Simulation summary

[hybrid DFT (HSE06)] monoclinic SrAgVO4 (strontium silver vanadium oxide) (space group P21/m), molybdenum substitutional on vanadium, sublattice concentration 1/4 (remark: doubtful: it relaxed to a cell whose proportions differ from the given one's by over 8%): substitution energy E_sub = 2.90 eV
[SevenNet-l3i5 (machine-learned potential)] monoclinic Sr2Au2Ge3 (strontium gold germanide) (space group P21/m), arsenic substitutional on germanium (9-fold site), sublattice concentration 1/12: substitution energy E_sub = -0.29 eV
[DFT (PBEsol)] orthorhombic BaPd3Ge (barium palladium germanide) (space group Imma), arsenic substitutional on germanium, sublattice concentration 1/6: substitution energy E_sub = -0.17 eV
[hybrid DFT (HSE06)] MgV2O4 (space group R3m), Au substituting for Mg (4-fold site), 1 in 4: substitution energy E_sub = 7.34 eV
[hybrid DFT (HSE06)] monoclinic Hg3Se2Te (space group Cc), antimony substitutional on tellurium, sublattice concentration 1/6 (remark: doubtful: it includes the strain energy of another functional's geometry): substitution energy E_sub = 1.42 eV
[OFR2] tetragonal CaMgLaAg intermetallic (space group P4mm), indium substitutional on magnesium, sublattice concentration 1/8 (remark: doubtful: it includes the strain energy of another functional's geometry): substitution energy E_sub = -1.00 eV
[DFT (LDA)] cubic Cs2PoAt6 (space group Fm-3m), tellurium substitutional on polonium, sublattice concentration 1/4: substitution energy E_sub = 0.30 eV
[SevenNet-0 (machine-learned potential)] NaCl-type tin(II) selenide, lead substitutional on tin, sublattice concentration 1/16: substitution energy E_sub = -0.22 eV
[DFT (PBEsol)] trigonal HfTi2CN2 (space group P-3m1), oxygen substitutional on nitrogen (site 3 of 3), sublattice concentration 1/16: substitution energy E_sub = -1.41 eV
[hybrid DFT (HSE06)] rock-salt scandium monosulphide, magnesium substitutional on scandium, sublattice concentration 1/16: substitution energy E_sub = 0.97 eV
[BEEF-vdW] monoclinic MgTi5N6 (magnesium titanium nitride) (space group C2/m), tin substitutional on titanium (site 1 of 3), sublattice concentration 1/15 (remark: doubtful: it includes the strain energy of another functional's geometry): substitution energy E_sub = 6.15 eV
[PET-MAD-S 1.6+D3(BJ) (machine-learned potential)] antiperovskite SnSr3O, calcium substitutional on strontium, sublattice concentration 1/24: substitution energy E_sub = -0.02 eV
[DFT (PBEsol)] Heusler FeCo2Si, tin substitutional on silicon, sublattice concentration 1/8: substitution energy E_sub = 1.87 eV
[DFT (r2SCAN)] cubic HfWCr4 intermetallic (space group F-43m), copper substitutional on chromium, sublattice concentration 1/16: substitution energy E_sub = 0.42 eV
[hybrid DFT (HSE06)] orthorhombic CaCuIn2 intermetallic (space group Cmcm), zirconium substitutional on calcium, sublattice concentration 1/8: substitution energy E_sub = 1.13 eV
[MACE-MPA-0 (machine-learned potential)] β-niobium subcarbide (space group P-31m), boron substitutional on carbon (site 2 of 2), sublattice concentration 1/9: substitution energy E_sub = 0.57 eV